DFT results

Crystal	Case	Functional	Remark	Result
β-Si3N4(0001) surface with 6.0 NH2 and 6.0 NH groups per nm²	surface N atom (bonded to 2 H and Si, and to Al of the adsorbate; donating an H bond to N; level with the adsorbate-free surface's top heavy atom; one of 2 alike) beside the adsorbed product of the step N-H* + AlMe2(OiPr) → N-AlMe(OiPr)* + CH4, areal coverage of 0.67 per square nanometer	PBEsol ΔSCF on r2SCAN+rVV10 geometries	its lab check passed, but had no case like this; the product may have lower forms	EB(N 1s) (adsorbate-free surface E_vac = 0, calibrated to one experimental line) 402.71 eV; N 1s relative binding energy (substrate line set to zero) 2.16 eV
bare alpha-Al2O3 (0001)	N atom (bonded to 2 N, and to Al of the surface) of intact adsorbed benzotriazole, areal coverage of 0.73 per square nanometer	HSE06 ΔSCF on r2SCAN+rVV10 geometries	its lab check passed, but had no case like this	EB(N 1s) (adsorbate-free surface E_vac = 0, calibrated to one experimental line) 406.43 eV
clean AlN(10-10)	surface N atom (bonded to 3 Al, and to Mo of the adsorbate; 0.1 Å above the adsorbate-free surface's top heavy atom) beside reacted MoO2Cl2 (split into ClMoO2 (on Al and N) and Cl (on Al)), areal coverage of 1.08 per square nanometer	PBEsol ΔSCF on r2SCAN+rVV10 geometries	its lab check passed, but had no case like this; other products may be lower	EB(N 1s) (adsorbate-free surface E_vac = 0, calibrated to one experimental line) 401.34 eV; N 1s relative binding energy (substrate line set to zero) -0.01 eV
a-SiO2 (4.1 OH/nm²)	N atom (in a molecule with no bond to the surface; bonded to 2 C and Si; accepting an H bond from O) of intact adsorbed SiH3(NiPr2), areal coverage of 0.69 per square nanometer	HSE06 ΔSCF on r2SCAN+rVV10 geometries	its lab check passed, but had no case like this; one small patch, and a learned potential made the glass; the surface is metastable, as it has a lower form; at best metastable, as a reacted form is lower	EB(N 1s) (adsorbate-free surface E_vac = 0, calibrated to one experimental line) 404.41 eV
bare RuAl(110)	N atom (bonded to C and N, and to Ru of the surface) of intact adsorbed benzotriazole, coverage 1.00 per nm²	PBEsol ΔSCF on r2SCAN+rVV10 geometries	its lab check passed, but had no case like this	binding energy of the N 1s photoemission line (zero at the Fermi level, calibrated using one measured line) 399.51 eV
unpassivated silicon (100) in the p(2×2) tilted-dimer structure	N atom (in C2H6N; bonded to 2 C, and to Si of the surface) of the adsorbed product of the step SiMe3(NMe2) → SiMe3* + NMe2*, areal coverage of 0.85 per square nanometer	r2SCAN ΔSCF on r2SCAN+rVV10 geometries	its lab check passed, but had no case like this; the product may have lower forms	EB(N 1s) (adsorbate-free surface E_vac = 0, calibrated to one experimental line) 403.09 eV
hydroxylated monoclinic HfO2(-111), with 2.3 terminal OH and 2.3 bridging OH per nm²	N atom (bonded to 2 C and Hf; accepting an H bond from O) of intact adsorbed Hf(NEtMe)4, coverage 0.76 per nm²	PBEsol ΔSCF on r2SCAN+rVV10 geometries	its lab check passed, but had no case like this	EB(N 1s) (adsorbate-free surface E_vac = 0, calibrated to one experimental line) 402.76 eV
SiO2 (nitrided) on SiC (4H polytype, (11-20) plane)	N atom (bonded to 3 Si at 1.73 to 1.89 Å; 1.9 Å from the defect's centre; 0.9 Å into the 4H-SiC from the interface) at a Si dangling bond (backed by two C and one N) (charge -1; 0.4 Å into the 4H-SiC from the interface) in a stack	PBEsol ΔSCF on HSE06 geometries	atoms' shifts narrowly missed their lab check; one small model of the interface	N 1s XPS peak position in binding energy (4H-SiC VBM at zero, calibrated to one measured peak) 395.58 eV